TaGe (F-43m) by DFT-r2SCAN -> mean atomic volume 24.7 Å³ per atom
In2Al2N3P (Pmm2), uniaxially strained by +3% along [100] by DFT (LDA) -> a 3.491 angstrom, lattice parameter b 3.515 angstrom, c-axis lattice parameter 9.557 angstrom, mass per unit volume 5.049 g cm⁻³, average nearest-neighbor distance 2.045 angstrom, minimum first-shell distance around N 1.941 angstrom
Au3Ag (Pm-3m), on the lattice of Au3Zn by PET-OMat-S (machine-learned potential) -> GH 22.21 GPa, Young's modulus (Voigt–Reuss–Hill average) 63.51 GPa, elastic stiffness c11 165.6 GPa, elastic stiffness c12 143.6 GPa, elastic stiffness c44 35.49 GPa, Poisson's ratio (Hill) 0.430
ScZnGe (P-62m) by vdW-DF-C09 -> elastic stiffness c33 142.3 GPa, elastic stiffness c44 53.55 GPa, Poisson's ratio (Hill) 0.311, aggregate compressional wave velocity VP 4.926 km/s, polycrystalline transverse sound velocity 2.581 km/s, Debye temperature derived from elastic moduli 333.8 K
Ti4CN2 (I4/mmm) by PET-MAD-S 1.6 (machine-learned potential) -> elastic stiffness c44 136.9 GPa, Poisson's ratio (Hill) 0.221, aggregate compressional wave velocity VP 8.807 km/s, polycrystalline transverse sound velocity 5.269 km/s, Debye temperature derived from elastic moduli 780.7 K
Fe4Co (Fmmm) by MEAM (force field) -> mean atomic volume 11.6 Å³ per atom
LiCa4GaAs4 (Cm) by revPBE -> calculated lowest direct band-gap energy E_dir 0.300 eV
InAlO3 (R3m) by DFT (LDA) -> mean atomic volume 11.5 Å³ per atom
RuPdNi2Ge4 (Pm), biaxially strained by +0.75% in the (100) plane by DFT-PBE -> mean atomic volume 14.9 Å³ per atom
ordered Sc0.5In0.5N (P4/mmm) by rSCAN -> GH 126.8 GPa, Young's modulus (Voigt–Reuss–Hill average) 313.9 GPa, elastic stiffness c11 396.9 GPa, elastic stiffness c12 76.40 GPa, elastic stiffness c13 133.0 GPa
Cs2LiLaCl6 (I4/mmm) by DFT-PBE -> a 7.667 angstrom, c-axis lattice parameter 10.84 angstrom, mass per unit volume 3.255 g cm⁻³, average nearest-neighbor distance 2.893 angstrom; vs observed: Cs2LiLaCl6 (elpasolite, Fm-3m): density 3.3 g/cm³ (single crystal, Ce-doped)
Sr2NbTiO6 (I4/m) by DFT-PBEsol -> average DOS within approximately ±0.2 eV of the Fermi level 0.211 states/eV per atom
WGeSi (Cm), uniaxially strained by -1.5% along [010] by DFT-r2SCAN -> maximum first-shell bond length around silicon 2.736 angstrom, mean transverse strain ε_trans 0.308 %
MgCdZn2O4 (P3m1) by SevenNet-l3i5 (machine-learned potential) -> mean atomic volume 13.5 Å³ per atom
Ca4Ni3F14 (P-62m) by PBE+U -> mean atomic volume 12.4 Å³ per atom
Au3Cd2 (C2/m), uniaxially strained by +0.5% along [010] by DFT-PBEsol -> mean atomic volume 17.9 Å³ per atom